Computed values

According to r2SCAN on HSE06 geometries, N substituting for O paired with a Zn-on-Ga antisite in IGZO [P2/m, #10] (Ga and Zn ordered in rows, charge +1, spin 1/2, on the O site with 2 Ga and 2 Zn at a mean 1.99 Å, about Cs symmetry, nucleus: In with 6 O at 2.11 to 2.21 Å, 2.97 Å from the atom with the most spin) (remark: this charge is never the stable one) has a ¹¹⁵In nuclear quadrupole coupling constant of 132 MHz and a Voronoi atomic spin population ρ of -0.001 electrons.
According to HSE06, a vacancy on the O sublattice in cubic indium sesquioxide (charge +1, spin 1/2, about C1 symmetry, nucleus: In with 5 O at 2.08 to 2.19 Å, with the most spin) (remark: probably depends on the cell's size) has a ¹¹⁵In nuclear quadrupole coupling constant of -185 MHz, a η_EFG of 0.73, a Voronoi atomic spin population ρ of 0.118 electrons, a net s-electron spin within the atom's projector augmented-wave sphere of 0.029 electrons, a p contribution to the site's PAW-sphere spin magnetisation of 0.013 electrons and a N_d↑ − N_d↓ in the atom's PAW sphere of 0.005 electrons.